Nb in Im3̄m, free-standing [111] nanowire (d = 0.99 nm), 12-atom repeat unit
functional: PBEsol on rescaled r2SCAN geometries
remark: the relaxation wasn't fully converged; functionals differ widely on its moments
highest atom-resolved magnetic moment: 0.00 Bohr magnetons

Co in P6₃/mmc, free-standing [21̄1̄0] nanowire (d = 1.27 nm), 30-atom repeat unit
functional: PBEsol
remark: a lower magnetic state may have been missed
highest atom-resolved magnetic moment: 1.79 Bohr magnetons
minimum local magnetic moment (negative if antiparallel to the largest): 1.54 Bohr magnetons
net total of the atom-resolved magnetic moments (30-atom cell): 49.92 Bohr magnetons

TiSi₂ in Fddd, free-standing [100] nanowire (d = 0.58 nm), crystal axes a, b, c in increasing length, each repeating unit containing 9 atoms as Ti₃Si₆
functional: r2SCAN
remark: partly reconstructed from the ideal cut; magnetic here, unlike the bulk, perhaps spuriously; a lower magnetic state may have been missed
highest atom-resolved magnetic moment: 0.84 Bohr magnetons
minimum local magnetic moment (negative if antiparallel to the largest): -0.03 Bohr magnetons
net total of the atom-resolved magnetic moments (9-atom cell): 1.51 Bohr magnetons

RuAl in Pm3̄m, freestanding 0.43 nm thick membrane with (111) surface orientation, made, 5 atomic planes, top and bottom surfaces terminated by aluminum
functional: r2SCAN
remark: magnetic here, unlike the bulk, perhaps spuriously; functionals differ widely on its moments
highest atom-resolved magnetic moment: 0.50 Bohr magnetons
minimum local magnetic moment (negative if antiparallel to the largest): -0.01 Bohr magnetons
net total of the atom-resolved magnetic moments (5-atom cell): 0.99 Bohr magnetons

MoSi₂ in I4/mmm, free-standing [001] nanowire (d = 0.44 nm), 9 atoms/cell, cell formula Mo₃Si₆
functional: RPBE on rescaled r2SCAN geometries
remark: partly reconstructed from the ideal cut
highest atom-resolved magnetic moment: 0.40 Bohr magnetons
minimum local magnetic moment (negative if antiparallel to the largest): -0.01 Bohr magnetons
net total of the atom-resolved magnetic moments (9-atom cell): 0.73 Bohr magnetons

TaN in P6̄m2, free-standing [0001] nanowire (d = 0.44 nm), 4 atoms/cell, cell formula Ta₂N₂
functional: r2SCAN
remark: magnetic here, unlike the bulk, perhaps spuriously
highest atom-resolved magnetic moment: 0.58 Bohr magnetons
minimum local magnetic moment (negative if antiparallel to the largest): -0.23 Bohr magnetons
net total of the atom-resolved magnetic moments (4-atom cell): 0.36 Bohr magnetons

Rh in Fm3̄m, free-standing [100] nanowire (d = 0.98 nm), 21-atom repeat unit
functional: r2SCAN
remark: magnetic here, unlike the bulk, perhaps spuriously; functionals differ widely on its moments
highest atom-resolved magnetic moment: 0.85 Bohr magnetons
minimum local magnetic moment (negative if antiparallel to the largest): -0.85 Bohr magnetons
net total of the atom-resolved magnetic moments (21-atom cell): 0.00 Bohr magnetons

C in P6₃/mmc, decohesion between adjacent (101̄0) planes, graphitic polymorph, cleavage leaving some of one plane's atoms on each side
functional: r2SCAN+rVV10
remark: r2SCAN probably overstates the clean faces' magnetism; this cut was chosen for its relaxed work, and a flat one may break fewer bonds
maximum atomic moment m_max at a rigid cleavage opening of 0.6 Å: 0.12 Bohr magnetons
maximum atomic moment m_max at a rigid cleavage opening of 0.8 Å: 0.23 Bohr magnetons
maximum atomic moment m_max at a rigid cleavage opening of 1.05 Å: 0.49 Bohr magnetons
maximum atomic moment m_max at a rigid cleavage opening of 1.4 Å: 0.70 Bohr magnetons
maximum atomic moment m_max at a rigid cleavage opening of 1.9 Å: 0.76 Bohr magnetons
maximum atomic moment m_max at a rigid cleavage opening of 2.6 Å: 0.78 Bohr magnetons

NbP in I4₁md, free-standing [110] nanowire (d = 0.42 nm), 4 atoms/cell, cell formula Nb₂P₂
functional: RPBE on rescaled r2SCAN geometries
remark: the relaxation wasn't fully converged
highest atom-resolved magnetic moment: 1.06 Bohr magnetons
minimum local magnetic moment (negative if antiparallel to the largest): -0.73 Bohr magnetons
net total of the atom-resolved magnetic moments (4-atom cell): 0.33 Bohr magnetons

CoAl in Pm3̄m, freestanding 1.84 nm thick membrane with (100) surface orientation, made, 13 atomic planes, top and bottom surfaces terminated by aluminum
functional: RPBE on rescaled PBEsol geometries
highest atom-resolved magnetic moment: 0.62 Bohr magnetons
minimum local magnetic moment (negative if antiparallel to the largest): -0.01 Bohr magnetons
net total of the atom-resolved magnetic moments (13-atom cell): 1.74 Bohr magnetons

Cu in Fm-3m, free-standing 0.62 nm thick (111) film, 3 atomic layers, with 9 O atoms/nm² adsorbed in an ordered layer on the top face
functional: r2SCAN
remark: magnetic here, unlike the bulk, perhaps spuriously; functionals differ widely on its moments
highest atom-resolved magnetic moment: 0.36 Bohr magnetons
minimum local magnetic moment (negative if antiparallel to the largest): 0.00 Bohr magnetons
net total of the atom-resolved magnetic moments (7-atom cell): 0.70 Bohr magnetons

TaAs in I41md, free-standing 1.24 nm diameter [100] nanowire, 24 atoms per repeat, as Ta12As12
functional: PBEsol on rescaled r2SCAN geometries
remark: partly reconstructed from the ideal cut; its moments gain little, and may vanish with more k-points
highest atom-resolved magnetic moment: 0.13 Bohr magnetons
minimum local magnetic moment (negative if antiparallel to the largest): 0.00 Bohr magnetons
net total of the atom-resolved magnetic moments (24-atom cell): 0.37 Bohr magnetons

NiSi₂ in Fm3̄m, free-standing [110] nanowire (d = 0.47 nm), 5 atoms/cell, cell formula Ni₂Si₃
functional: PBEsol on rescaled r2SCAN geometries
remark: its moments gain little, and may vanish with more k-points
highest atom-resolved magnetic moment: 0.11 Bohr magnetons
minimum local magnetic moment (negative if antiparallel to the largest): 0.01 Bohr magnetons
net total of the atom-resolved magnetic moments (5-atom cell): 0.21 Bohr magnetons

Os in P6₃/mmc, free-standing [0001] nanowire (d = 1.5 nm), 54-atom repeat unit
functional: RPBE on rescaled r2SCAN geometries
remark: functionals differ widely on its moments
highest atom-resolved magnetic moment: 0.52 Bohr magnetons
minimum local magnetic moment (negative if antiparallel to the largest): -0.32 Bohr magnetons
net total of the atom-resolved magnetic moments (54-atom cell): 5.04 Bohr magnetons